Computed values

Crystal & Space group & System & Method & Average O 1s binding energy (core-hole method) [eV] & Span of 1s XPS binding energies over all oxygen sites [eV] \\
\hline
YBO$_3$ & Pnma, #62 & element: O & r2SCAN, with a core hole & 528.95 & 0.11 \\
MgTeO$_4$ & P2$_1$/c, #14 & element: O & r2SCAN, with a core hole & 528.96 & 0.89 \\
ilmenite-type ZnTiO3 & R-3 & element: O & r2SCAN, with a core hole & 527.92 & 0.00 \\
orthorhombic CaZrO$_3$ & Pnma, #62 & element: O & r2SCAN, with a core hole & 527.39 & 0.03 \\